Calculated properties

[DFT-r2SCAN] rhombohedral ordered Cd0.25Zn0.75O (R-3m, No. 166), Al_Zn (site 2 of 2), x_Al = 16.7%: calculated gap between filled and empty levels = 0.000 eV
[DFT-HSE06] AgCu2PS4 (Pmn21), C substituting for P, 25% C (remark: doubtful: differences from other cells or methods may come from unequal k-meshes, smearings or other settings): calculated widest gap near the Fermi level = 2.484 eV
[DFT-HSE06] trigonal TaTi2C2Si (P-3m1, No. 164), neutral B_i, 48-atom supercell, referenced to the pure elements (remark: doubtful: it includes the strain energy of another functional's geometry): formation energy = 1.05 eV
[SG4] NaPSe3 (P-1), (100) surface, 17.6 Å film (remark: doubtful: it includes the strain energy of another functional's geometry): surface energy = 0.09 J/m²
[DFT-PBEsol] orthorhombic Ba5ZnIn2 (Pbam, No. 55): elastic Debye temperature = 140.4 K
[DFT (LDA)] monoclinic CdInGaSe2Te2 (C2, No. 5), neutral Ga_In, 35-atom supercell, referenced to the pure elements (remark: doubtful: it includes the strain energy of another functional's geometry): formation energy = 0.13 eV
[PET-OMAD-S (machine-learned potential)] tetragonal Pd9Au2Ag (P4/mmm, No. 123): formation energy = -0.03 eV per atom
[r2SCAN+D3(BJ)-ATM] KLiO (Cmce), (001) surface, 12.8 Å film: surface energy = 1.10 J/m²
[DFT-r2SCAN] ZrTa3Al2C2 (P3m1): lattice constant a = 3.123 Å, lattice constant c = 14.12 Å
[DFT-PBEsol] tetragonal ZrNbRu2 (P4/mmm, No. 123), neutral Ru_Zr, 32-atom supercell, referenced to the pure elements: formation energy = 0.99 eV
[DFT-HSE06] triclinic La3In3Ga (P-1, No. 2), neutral V_La (8-fold site), 28-atom supercell, referenced to the pure elements (remark: doubtful: it includes the strain energy of another functional's geometry): formation energy = 3.08 eV
[DFT-PBEsol] Y2IrNiAl (Imm2), neutral Ni vacancy, 30-atom cell: density of states within about 0.4 eV of the Fermi level = 0.754 states/eV per atom
[DFT-r2SCAN] monoclinic CsAuSe2S(001) surface (C2/c, No. 15), thickness t = 3.5 Å: ionization energy = 5.00 eV
[DFT-r2SCAN] TiTa2Nb3C3 (R3), neutral Ti vacancy, 36-atom cell, from the pure elements: formation energy = 5.39 eV
[HSE12+SOC] PtSi2 (Pnnm), (001) surface, 12.5 Å film: work function = 4.82 eV
[DFT-PBEsol] tetragonal AgInGeO4 (I-4, No. 82), neutral O_i, 28-atom supercell, referenced to the pure elements: formation energy = 0.85 eV